First-principles data

Within r²SCAN, ordered Ge0.625Si0.375 [P3m1, No. 156] (-3.6% uniaxial strain along [0001]) is found to have an atomic volume of 21 Å³/atom.
ZrPtSi4 [Amm2] was studied in PBEsol, where its atomic volume equals 15 Å³/atom.
Al2 As3 Ga4 P3 [P1, No. 1] (-3% uniaxial strain along [010]) was studied in r²SCAN, where its theoretical band gap equals 1.3 eV.
Within PET-MAD-S 1.6 (machine-learned potential), Ca1 Mo1 O6 Ti1 [P312, No. 149] is found to have a G_VRH of 49.94 GPa, a Young's modulus (Voigt–Reuss–Hill average) of 130.2 GPa, an elastic constant C11 of 252.1 GPa, an elastic constant C12 of 128.5 GPa, an elastic constant C13 of 62.65 GPa and an elastic constant C33 of 108.7 GPa.
Within B3LYP, Hf3 O8 Sn1 [P-43m, No. 215] is found to have a theoretical band gap of 6.0 eV.
α-elemental tin was studied in r2SCAN+rVV10, where its near-Fermi-level density of states (DOS, window half-width ≈ 0.2 eV) equals 0.028 states/eV per atom.
Hf2 O8 Sn1 Zr1 [P-4m2, No. 115] was studied in PBE, where its conduction-band effective mass equals 0.44 mₑ.
scandium orthoaluminate [C2/m, No. 12] was studied in MACE-MPA-0 (machine-learned potential), where its G_VRH equals 80.96 GPa, its Young's modulus (Voigt–Reuss–Hill average) equals 207.9 GPa, its ν (Hill average) equals 0.284, its isotropic aggregate VP equals 8.821 km s⁻¹, its transverse acoustic velocity vT in polycrystalline form equals 4.847 km s⁻¹ and its Debye temperature from elastic constants equals 711.5 K. As measured, ScAlO3 (perovskite, Pnma) has a shear modulus of 140 GPa (isotropic aggregate value), a longitudinal speed of sound of 10.08 km/s (isotropic aggregate) and a transverse speed of sound of 5.72 km/s (isotropic aggregate).
Within PBE, Li2 Nb1 O6 V1 [R3, No. 146] (remark: doubtful: it includes the strain energy of another functional's geometry) is found to have a ΔEf of -2.4 eV per atom.
A sheet of hafnium(IV) selenide was studied in HSE06@PBE, where its electron affinity (EA) equals 4.6 eV.
Within GFN1-xTB (tight binding), ordered InP0.8As0.2 [Imm2, No. 44] is found to have a K0 of 64 GPa.
Within optB88-vdW, ordered Sn0.5Ge0.5O2 [P2/c, No. 13] (-3.6% biaxial strain in the (100) plane, other dimensions held) is found to have a theoretical band gap of 2.6 eV.